Calculated properties

1. interstitial H in amorphous Ga-Sn oxide (Ga:Sn = 1:1), mean over sites: HSE06 (relaxed in HSE06) (remark: a learned potential made the glass; not checked against measurements) smallest single-jump barrier for the proton to move to another O, charge +1 0.67 eV
2. fluorine incorporated in place of oxygen in an amorphous oxide of In, Ga and Zn in the atomic ratio 5:1:6, site average: HSE06 hybrid DFT (remark: a learned potential made the glass; not checked against measurements; a lower hop is often missed; one hop doesn't show how mobile it is) minimum migration barrier for a single F hop in the +1 charge state 1.73 eV
3. interstitial H in amorphous In-Al-Zn oxide (In:Al:Zn = 3:1:2), mean over sites: r2SCAN meta-GGA (remark: a learned potential made the glass; not checked against measurements; in r2SCAN it would probably ionise first at some sites) ΔE‡ of the lowest-barrier H hop among metals, defect charge -1 0.74 eV
4. interstitial O in amorphous In-Ga-Zn oxide (In:Ga:Zn = 2:1:2), mean over sites: HSE06 (relaxed in HSE06) (remark: a learned potential made the glass; not checked against measurements; it may sooner change its charge at some sites; a lower hop is often missed) lowest single-hop barrier (charge -2, the spare oxide ion moves on) 0.59 eV
5. missing oxygen atom in amorphous In-Sn-Zn oxide with In, Sn and Zn in the atomic ratio 4:1:1, O coordination 2 In + 1 Sn, mean of 3 sites: HSE06 hybrid DFT (remark: a learned potential made the glass; not checked against measurements) E_m,min for one vacancy hop, q = +2 0.79 eV
6. O interstitial in 1:3:6 (In:Ga:Zn) amorphous In-Ga-Zn oxide, mean over 3 sites with 1 Ga + 3 Zn around the defect's anion: HSE06 hybrid DFT (remark: a learned potential made the glass; not checked against measurements; it may sooner change its charge at some sites; a lower hop is often missed) lowest single-hop barrier (charge -2, the spare oxide ion moves on) 0.45 eV
7. F interstitial in 1:3:2 (In:Ga:Zn) amorphous In-Ga-Zn oxide, site average: r2SCAN meta-GGA (remark: a learned potential made the glass; not checked against measurements; a lower hop is often missed; one hop doesn't show how mobile it is) minimum migration barrier for a single F hop in the -1 charge state 1.08 eV
8. an O vacancy in amorphous Sn-Zn oxide (Sn:Zn = 2:1), mean over 5 sites with 2 Sn + 1 Zn around the O site: HSE06 hybrid DFT (remark: a learned potential made the glass; not checked against measurements) E_m,min for one vacancy hop, q = +2 0.69 eV